DFT results

crystal	system	theory	remark	infrared intensity per cell, sum of the two in-plane polarizations [km/mol]
α-cristobalite SiO2(101) with 4.9 single silanols per nm²	band of the antisymmetric Si-C stretch of CH3 bonded to Si (mixed with the motion of the slab's own bonds; rock of CH3 bonded to Si; 2 modes per cell) at the reacting site before the step O-SiMe3* + SiCl4 → O-SiCl3* + SiMe3Cl (earlier: SiMe3(NMe2) binds at O-H and loses NMe2 as HNMe2), 1.6 nm² cell	PBEsol	not checked against measurements; less sure, as it couples to atoms that were held; rough, from few k-points	260